Calculated properties

Crystal & Symmetry & Case & Functional & Remark & Result \\
\hline
In-Ga-Zn oxide (amorphous, 4:2:3 metal atomic ratio) & - & mean spectrum of 8 random O atoms, melt-quench model no. 3, without defects, 1 eV smearing, energy calibration from the experimental ZnO peak position & r2SCAN with a full core hole & not checked against measurements; a learned potential made the glass & σ_abs at the only O K-edge peak 0.98 Mb \\
gas-phase dissociation CH2=CMeCOOMe → CH3OC(O)CCH2 + CH3 & - & parent molecule: methyl methacrylate & r2SCAN-D4//ωB97X-D3(BJ) & not checked against measurements & bond strength (BDE, 0 K) 3.95 eV \\
wurtzite gallium(III) nitride & - & Cu interstitial (Cu_i), 1×10²⁰ cm⁻³ of defects in the +1 charge state, neglecting phonon-carrier scattering & r2SCAN + T-matrix and Boltzmann transport & this method missed its lab check on dopants that give free carriers; the defect's scattering is probably a little low & κL (⊥ c, 300 K) 109 W/m·K; lattice contribution to the thermal conductivity in the c direction at 300 K 107 W/m·K \\
O-vacancy defect near the interface of an amorphous SiO2 film on amorphous InGaZnO4 (model #2) & - & 1.8 Å into the amorphous SiO2 from interface 1, total charge 0, reaction: Si-Si + H2 → Si-H + H-Si & r2SCAN+rVV10 + transition-state theory with a kT/h prefactor & one path at one site in one model; not checked against measurements & log10(k_forward [s⁻¹]), ZPE included, at 125 °C -6.7; log10(k_forward [s⁻¹]), ZPE included, at 400 °C 1.5; log10 of the reverse-reaction rate per second with zero-point vibrational energy correction, 125 °C -28.5; log10 of the reverse-reaction rate per second with zero-point vibrational energy correction, 400 °C -11.3 \\
Ir(Me-amd)(CO) adsorbed on Si-terminated IrSi(011) (axes b < a < c) & - & Me-amd: N,N'-dimethylacetamidinate & rev-vdW-DF2 & this method missed its lab check & formation energy relative to Ir(s), CH4(g), NH3(g), H2O(g) and H2(g) 3.97 eV \\
IGZO & P2/m & Si–O complex (Si_Ga–O_i), Ga and Zn ordered in rows, charge -1, C1 symmetry, local vibrational mode: the 3rd highest of 4 & r²SCAN & its lab check passed, but had no case like this & harmonic frequency 792 cm^-1; harmonic vibrational frequency with silicon-30 substituted for the defect's silicon-28 atom 787 cm^-1; harmonic LVM frequency with the defect's ¹⁶O replaced by ¹⁸O 787 cm^-1; harmonic wavenumber after ¹⁶O → ¹⁸O isotopic substitution of one oxygen atom 1.70 Å from the defect's silicon 773 cm^-1 \\
single substitutional O impurity in the surface plane of Ru(0001) & - & optimized geometry has O off its nominal site & RPBE on rescaled rev-vdW-DF2 geometries & the same calculation in rev-vdW-DF2 missed its lab check on pure metals & substitution energy of O for Ru (O referenced to gas-phase H2O minus H2, Ru to solid Ru) 1.17 eV; segregation energy ΔE_seg referenced to a like site 4.2 Å beneath the surface (negative values favour this site) -2.89 eV \\
ordinary near-interfacial Si-Si bond in atomistic model 3 of SiO2 on a Si(001) substrate & - & 1.6 Å into the Si from interface 1, total charge 0, reaction: Si-Si + H2 → Si-H + H-Si & r²SCAN & one path at one site in one model; the reactants have a lower arrangement; only H's modes are counted; not checked against measurements & change in forward barrier height due to zero-point energy, for hydrogen -0.072 eV; ZPE correction to the forward barrier (D) -0.051 eV; ZPE correction to the reverse activation energy (H) -0.123 eV; change in reverse barrier height due to zero-point energy, D case -0.087 eV; ZPE correction to the reaction energy (H) 0.051 eV; ZPE correction to the reaction energy (D) 0.036 eV \\
In-Ga-Zn oxide (amorphous, 1:3:2 metal atomic ratio) & - & 36 Ga atoms, quenched structure 7, no defects & r²SCAN & such values missed their lab check; a learned potential made the glass & average absolute nuclear quadrupole coupling constant C_Q of ⁷¹Ga across all sites 14.4 MHz; average absolute ⁷¹Ga NQCC (C_Q) across the 28 sites bonded to 4 O atoms 14.5 MHz; average absolute ⁷¹Ga NQCC (C_Q) across the 8 sites bonded to 5 O atoms 13.7 MHz \\
gas-phase reaction Be(OEt)2 → Be(OH)(OEt) + C2H4 & - & - & CCSD(T)//PBE0-D3(BJ) & not checked against measurements & reaction enthalpy change, ΔH_rxn (298 K) 45.3 kJ mol⁻¹ \\
corundum (aluminium oxide) & - & Cu interstitial (Cu_i), charge +2, spin 1/2, about Ci symmetry, nucleus: Al with 6 O at 1.82 to 2.08 Å, 2.84 Å from the atom with the most spin, mean of 2 alike & HSE06 & the isotropic part lacks core polarization & smallest-magnitude principal value of the ²⁷Al hyperfine tensor -0.56 MHz; intermediate-magnitude principal value of the ²⁷Al hyperfine tensor -2.57 MHz; largest-magnitude principal value of the ²⁷Al hyperfine tensor -2.73 MHz \\
bare TiN(100) versus amorphous Si3N4 with 4.3 NH2 and 4.3 NH per nm² & - & initial uptake of tricarbonyl(trimethylenemethane)ruthenium after the inhibitor butanethiol (100 Pa; a layer with a one-molecule gap in each cell wherever it stays), precursor at 10 Pa & transition-state theory on optB88-vdW//r2SCAN+rVV10 (no better than guessing on published processes) & r2SCAN+rVV10 missed its lab check on sticking probabilities; first steps on ideal surfaces, not a film's selectivity; one patch of a glass that a learned potential made; the limits are for a further step that takes 1 s or no time; the slab has a lower form; this approach missed its lab check on selectivity; uptake on TiN(100) is rough & lower-bound log₁₀ uptake-rate ratio, TiN(100)/Si3N4, at 150 °C -25.3; lower-bound log₁₀ uptake-rate ratio, TiN(100)/Si3N4, at 250 °C -20.8; lower-bound log₁₀ uptake-rate ratio, TiN(100)/Si3N4, at 350 °C -17.8; upper limit of log10 of the uptake rate on TiN(100) over that on Si3N4 at 150 °C -20.4; upper limit of log10 of the uptake rate on TiN(100) over that on Si3N4 at 250 °C -15.5; upper limit of log10 of the uptake rate on TiN(100) over that on Si3N4 at 350 °C -13.3 \\
initial complex formed between HfCl4 and CH3OH in the gas phase before protolytic cleavage to Hf(CH3O)Cl3 and HCl & - & in the singlet electronic state & ωB97M-V//ωB97X-D3(BJ) & not checked against measurements & relative enthalpy at 298 K (vs. separated reactants) -83.3 kJ mol⁻¹ \\
CHF3 on hydroxylated rutile SnO2(110) (4.7 terminal OH, 4.7 bridging OH per nm²) & - & molecular adsorption, coverage 0.78 nm⁻² & ωB97M-V//r2SCAN+rVV10 & not checked against measurements; depends on the slab's thickness & adsorption energy, defined as E(adsorbate/surface) − E(surface) − E(free adsorbate) -0.33 eV \\
an adlayer of Cp on Co(0001) & - & 1.33 nm² cell & r2SCAN+rVV10//rev-vdW-DF2 & not checked against measurements; at best metastable in rev-vdW-DF2; its magnetic state may differ from rev-vdW-DF2's & mean reaction energy per adsorbate for forming the adlayer from CH4(g) and H2(g), at 3.8 nm⁻² 5.75 eV \\
OH-covered amorphous SiO2 (4.1 nm⁻²) & - & etch step (*O)2SiF2 + H2O(g) → (*O)SiF2(OH) + *OH (H2O breaking the Si-O back bond; once the site has reacted with 1 HF), Si site with initial d(Si–F) = 1.57, 1.57 Å and d(Si–O) = 1.61, 1.61 Å, 1.45 nm² supercell & transition-state theory on HSE06-D3(BJ)//r2SCAN+rVV10 & r2SCAN+rVV10 missed its lab check on barriers; a higher saddle may lie on the way; one patch of a glass that a learned potential made; one site of one small amorphous model; the surface is metastable, as it has a lower form & log10(rate/s⁻¹) per free site, from the gas at 1 Torr and 250 °C -6.6; log10(rate/s⁻¹) per free site, from the gas at 1 Torr and 600 °C -3.1; log10 k (k in s⁻¹) at 25 °C, starting from the adsorbed state -13.7; log10 k (k in s⁻¹) at 250 °C, starting from the adsorbed state -2.5; log10 k (k in s⁻¹) at 600 °C, starting from the adsorbed state 3.5 \\
metallic rhodium & Fm-3m & complex of two aluminum atoms replacing two rhodium atoms, separated by 2.82 Å, their lattice sites by 2.69 Å, 4 host atoms adjacent to both, 108-site supercell & RPBE on rescaled r2SCAN geometries & the same calculation in r2SCAN missed its lab check on indium's pairs in Cu and Ag & E_bind (> 0 attractive, < 0 repulsive) -0.171 eV \\
cobalt disilicide & Fm-3m & unsupported (110) film with a thickness of 1.88 nm, made, 10-layer slab at 300 K, current in the [1-10] direction & PBEsol on rescaled r2SCAN geometries & not checked against measurements & ballistic-limit G/W 16.3 G₀/nm; area-normalized ballistic conductance 0.673 ×10¹⁵ S/m²; ballistic G/A as a fraction of the bulk value 0.837; bulk-normalized conductivity (CRTA, same τ as bulk) 0.720 \\
the reaction CHNH2* → NH2* + CH* on Al/Rh-terminated RhAl(110) & - & - & harmonic transition-state theory on r2SCAN+rVV10//rev-vdW-DF2 & the same calculation in rev-vdW-DF2 missed its lab check on barriers & log10 k_fwd (s⁻¹) at 200 °C 3.1; log10 k_fwd (s⁻¹) at 300 °C 4.8; log10 k_fwd (s⁻¹) at 400 °C 6.0; log10(k_rev/s⁻¹) at 300 °C, per site at unit coverages 4.5 \\
wurtzite AlN with Sc on 33.3% of the cation sites, with the dopants filling whole columns along c & - & stress-free, Al32Sc16N48 cell, lowest unconstrained path found for polarization reversal in 48 formula units & r2SCAN+rVV10 & not checked against measurements & ferroelectric switching barrier 76.9 meV per formula unit \\
polar orthorhombic (Pca21) Hf0.5Zr0.5O2 with Sc on 6.25% of the cation sites and compensating vacancies on 1.56% of the O sites & - & (001) film at -2% biaxial strain, one quasi-random Hf15Zr15Sc2O63 cell, single domain, axis 1 the long one and 3 along the polarization as counted from fluorite & r2SCAN+rVV10 & not checked against measurements & elastic constant C44 89 GPa; elastic constant C55 97 GPa; elastic constant C66 138 GPa \\
free-standing (001) slab of polar orthorhombic (Pca21) Hf0.5Zr0.5O2 with 6 cation layers & - & [001] polar axis, layer-by-layer Hf/Zr ordering, HCl adsorption on both faces (1 per face per 26 Å²), faces assigned by as-cut polarity & r2SCAN+rVV10 & not checked against measurements; the film left that phase as it relaxed, and what it became depends on the search & CN_eff (cation layer 1 from the polarization's positive face) 5.8; CN_eff (cation layer 2 from the polarization's positive face) 6.7; CN_eff (cation layer 3 from the polarization's positive face) 6.8; CN_eff (cation layer 4 from the polarization's positive face) 6.8; CN_eff (cation layer 5 from the polarization's positive face) 6.7; CN_eff (cation layer 6 from the polarization's positive face) 5.8 \\
Ga2O3 with an amorphous structure & - & Ga atom (bonded to 4 O; 2.99 Å from the defect) at an O vacancy (charge +2; the missing O was bonded to 3 Ga; nearest metals Ga at 2.6 Å, Ga at 2.8 Å, Ga at 2.8 Å, Ga at 3.0 Å and Ga at 3.2 Å) & LAK on r2SCAN geometries & such values missed their lab check; a learned potential made the glass & nuclear quadrupole coupling constant C_Q of ⁷¹Ga -27.8 MHz \\
the reaction AlF3* → AlF2* + F* on Al-terminated RuAl(100) & - & - & rev-vdW-DF2 & this method missed its lab check & Ea from the adsorbed reactant 1.08 eV; Ea,app (from the gas-phase reactant) -1.64 eV \\
amorphous Ta2O5 with 4.7×10¹⁴ OH/cm² & - & trimethoxy(propyl)silane adsorbed, slab cell with a surface area of 1.27 nm² & r2SCAN+rVV10 & one patch of a glass that a learned potential made; the slab has a lower form & d_min(O_molecule–Ta_surface) 2.35 Å; d_min(O_molecule–H_surface) 1.84 Å; percentage elongation of the most stretched Si-O bond of the adsorbate 4 %; net Bader charge of the adsorbed molecule 0.08 e \\
aqueous-phase reaction between HF and Hf(OH)3(OHf(OH)3) producing HfF(OH)3 and Hf(OH)4 & - & pure water as a continuum only, non-dissociated solutes at 1 mol/L & DLPNO-CCSD(T)/CBS//B3LYP-D4 plus ωB97M-V/SMD solvation & checked against only a few measurements; the continuum hydrates HF too weakly & Gibbs free energy of reaction at 25 °C -40.8 kJ mol⁻¹ \\
second TS of Si-N bond scission by the NH2O⁻ ion in aqueous solution (Si(NH2)3-NH2 cluster model of silicon nitride) & - & 3 further explicit waters, etchant at 1 mol/L, associative path; at this point: H transfer & B3LYP-D4/C-PCM & - & Si–N_LG distance (LG: leaving group) 1.918 Å; unsigned wavenumber of the imaginary mode 994 cm^-1 \\
the reaction CH3I* → CH3* + I* on Si-terminated tetragonal MoSi2(112) & - & - & harmonic transition-state theory on r2SCAN+rVV10//rev-vdW-DF2 & the same calculation in rev-vdW-DF2 missed its lab check on barriers & log10 k_fwd (s⁻¹) at 200 °C 6.3; log10 k_fwd (s⁻¹) at 300 °C 7.3; log10 k_fwd (s⁻¹) at 400 °C 8.0; log10(k_rev/s⁻¹) at 300 °C, per site at unit coverages -12.0; reactive sticking coefficient at 300 °C (log10) -2.8 \\
m-ZrO2 (-101) slab in vacuum (P21/c, 4 cation layers) & - & nothing adsorbed on either face & HSE06 on r2SCAN+rVV10 geometries & not checked against measurements; the film left that phase as it relaxed, and what it became depends on the search & surface excess energy per unit area relative to the parent crystal, averaged over both sides 1.272 J/m^2; relative energy with the bulk monoclinic (P21/c) phase set to zero 702.3 meV per cation; magnitude of the vacuum-level offset between the two faces 0.00 eV \\
gaseous CuI2 & - & name: copper diiodide & ωB97X-D3(BJ) & - & center–ligand internuclear distance R(Cu–I) 2.361 Å; iodine–copper–iodine angle 180 deg \\
alpha-Ti & P63/mmc & Mg on Ti's site next to a vacancy of Ti, in the lowest form on its migration path & GGA-PBEsol & a rival form or path lies close; this method missed its lab check & algebraically smallest eigenvalue of Pij, the elastic dipole tensor (positive if the crystal expands) -4.1 eV; intermediate principal elastic dipole component (sign convention: positive = expansive) -1.8 eV; maximum eigenvalue of the elastic dipole tensor Pij (positive = expansive) -1.6 eV \\
amorphous In-Zn-O with In:Zn = 5:1 & - & O atom (bonded to 4 In at 2.19 to 2.27 Å), quenched structure 1, no defects & LAK on r2SCAN geometries & such values missed their lab check; a learned potential made the glass & ¹⁷O quadrupole coupling constant (C_Q) 1.09 MHz \\